HISS gives AgLaMg4 (P4/mmm) a mean atomic volume of 24.2 Å^3/atom.

GGA-PBEsol gives Hg2SeTe (Pmmn) a mean atomic volume of 25.0 Å^3/atom.